Simulation summary

amorphous InGaZnO4 of low density (5.53 g/cm³), Ga atom (neighbours O at 1.80, 1.85 and 1.96 Å; H at 1.56 Å; nearest metal Zn at 2.81 Å; 1.56 Å from the defect) at interstitial H (charge -1; as H on metal; nearest metals Ga at 1.6 Å, In at 2.5 Å, In at 2.5 Å, Zn at 2.6 Å and Ga at 2.6 Å)
functional: r²SCAN
remark: not checked against measurements; a learned potential made the glass; usually not the lowest form at this charge; without the cell's charged background, about 0.2 eV higher per unit of positive charge; with the core hole its sign may differ
ΔEB(Ga 1s, initial state) with respect to the pristine-film Ga average: -0.23 eV
initial-state gallium 1s core-electron binding energy minus that of the same atom without the defect: -0.56 eV